Calculated properties

crystal & case & functional & remark & isotropic part of the ²⁵Mg hyperfine tensor [MHz] & magnesium-25 anisotropic HFCC b defined by A∥ = a$_{iso}$ + 2b [MHz] \\
\hline
O1 Zn1 & nearest-neighbor Mg$_\text{Zn}$–Va$_\text{Zn}$ pair, charge 0, spin 1, about C1 symmetry, nucleus: Mg with 4 O at 1.89 to 1.98 Å, part of the defect, 3.33 Å from the atom with the most spin & HSE06 & the isotropic part lacks core polarization & 0.12 & -0.05 \\